Computed values

With ωB97X-D3(BJ), we obtain for gaseous Ti(CH2tBu)Cl3⁺ (doublet, cation of: trichloro(neopentyl)titanium) (remark: the ion is at best metastable) a Ti–C distance (center to ligand) of 2.261 Å, a Ti–Cl distance (center to ligand) of 2.125 Å, a minimum C-Ti-Cl angle of 100 °, a maximum bond angle θ(C-Ti-Cl) of 111 °, a smallest angle between two Ti–Cl bonds at the same Ti atom of 111 ° and a widest Cl–Ti–Cl angle of 114 °. Calculations on the gas-phase protonolysis TS for Ti(CH3)Cl3 + HN(CH3)2 → Ti(N(CH3)2)Cl3 + CH4 (along the singlet reaction coordinate) with ωB97X-D3(BJ) yield a bond-breaking Ti···C distance of 2.35 Å, a Ti–C Mayer BO (bond being broken) of 0.64, a bond-breaking H···N distance of 1.29 Å, a H–N Mayer BO (bond being broken) of 0.36, a forming Ti–N bond length of 1.99 Å and a Mayer bond order of the forming Ti-N bond of 0.72. Calculations on an intermediate of the gas-phase protolysis Ti(CH3)2Cp2 + HI → Ti(CH3)2CpI + CpH (spin multiplicity 1, reacting bonds limited to the existing Ti-C and the new H-C) with ωB97X-D3(BJ) yield a r(Ti–C) of the scissile bond of 2.45 Å, a Ti-C Mayer bond order (bond broken by the reaction) of 1.26, a r(H–I) of the scissile bond of 2.30 Å, a H-I Mayer bond order (bond broken by the reaction) of 0.35, a titanium–iodine distance for the bond that the reaction forms of 4.25 Å and a Mayer bond order of the Ti–I bond formed in the reaction of 0.10. Calculations on the bimolecular gas-phase exchange Ti(CH3)Cl3 + BCl3 → TiCl4 + BCl2CH3 with ωB97X-D3(BJ) yield an internuclear separation of the reacting Ti–C bond in the first reactant of 2.01 Å, a Mayer bond order of the first reactant's reacting titanium–carbon bond of 1.20, a net charge on the Ti atom in reactant 1 by Hirshfeld partitioning of 0.45 e, a bond distance d(B–Cl) (reactant 2, reacting bond) of 1.74 Å, a Mayer bond order of the reacting B-Cl bond in the second reactant of 1.33 and a Hirshfeld charge of the boron atom in the second reactant of 0.16 e. Calculations on the saddle point for the gas-phase Ti(CH3)Cl3 + HCOOH → Ti(HCOO)Cl3 + CH4 protonolysis reaction (along the singlet reaction coordinate) with ωB97X-D3(BJ) yield a bond-breaking Ti···C distance of 2.25 Å, a Ti–C Mayer BO (bond being broken) of 0.78, a bond-breaking H···O distance of 1.20 Å, a H–O Mayer BO (bond being broken) of 0.49, a forming Ti–O bond length of 2.06 Å and a Mayer bond order of the forming Ti-O bond of 0.59.